Calculations on Y2BiS (space group R-3m, no. 166) (spin-orbit: if heavy) with the Boltzmann equation for a metal (on r²SCAN's electron-phonon coupling, with PBEsol's spin-orbit correction) yield a phonon-limited resistivity at 300 K of 58.88 μΩ cm, a phonon-limited resistivity at 300 K along the best direction in r2SCAN, with any correction for spin-orbit coupling of 52.75 μΩ cm, a ratio of the highest to the lowest resistivity by direction in r2SCAN, with any correction for spin-orbit coupling of 1.45, a mean free path of electrons at 300 K in r2SCAN, with any correction for spin-orbit coupling of 3.7 nm, a Drude lifetime of the electrons at 300 K in r2SCAN, with any correction for spin-orbit coupling of 6.4 fs and a resistivity at 300 K of a square wire 8 nm wide in r2SCAN, with any correction for spin-orbit coupling of 74.2 μΩ cm. Calculations on MnAg3 (space group Cmmm, no. 65) with phonons alone in PBEsol, with the spins held in order, at 300 K yield a phonon-limited resistivity at 300 K of 12.73 μΩ cm and a phonon-limited mean free path of electrons at 300 K of 12.3 nm.